When MnFeSbO6 [P312] is calculated with r2SCAN+U, the mass density is 5.80 g/cc. We ran r2SCAN on Li₃Zr₃N₅ [R3m, #160] and found that its mass density is 4.82 g/cc. We ran r2SCAN on KTcCl₄ [Cm, #8] (remark: the magnetic order is undecided) and found that its maximum local moment m_max is 1.62 μB and its saturation magnetic polarisation J_s is 0.00 T. We ran r2SCAN on YOs2Ge2 [I4/mmm] and found that its formation energy is -0.4 eV/atom. When HfNiB2 [Pnma] is calculated with r2SCAN, the theoretical band gap is 0.0 eV. When ReCoOs [Ama2] (no spin) is calculated with r2SCAN, the formation energy is 0.0 eV/atom. We ran DD-r2SCANH with spin-orbit coupling on LiScSe₂ [P4₂/mmc, #131] and found that its theoretical band gap is 1.7 eV. When LiTlF₄ [I4₁/a, #88] is calculated with HSE06, the theoretical E_g^dir is 4.95 eV.